| compound | symmetry | case | theory | remark | substitution energy [eV] |
|---|---|---|---|---|---|
| BaPtSb | P6̄m2, #187 | Pb-for-Sb substitution (Pb_Sb), 1 out of 8 | rSCAN | doubtful: it includes the strain energy of another functional's geometry | 1.3 |